regular C-C bond with added N near the SiO<sub>2</sub>/4H-SiC interface (polar faces, model 4), interface 1 (SiO<sub>2</sub> on the silicon face, (0001), of 4H-SiC), 1.1 Å into the 4H-SiC by HSE06 (remark: one site in one model; the defect moves or rebonds away from this site) → integrated spin density in charge state +3 0.00 μ_B, shortest bond length of the N atom, to C, charge state +3 1.332 Å, IAO charge of the N atom, charge state +3 -0.60 e